Calculated properties

Task: estimate the HSE06 result for a neutral Si vacancy defect in CaNbSi2O7 (C2) (33-site supercell, all Δμ = 0 relative to the elemental phases) (remark: doubtful: it includes the strain energy of another functional's geometry).
Answer: energy of formation 4.27 eV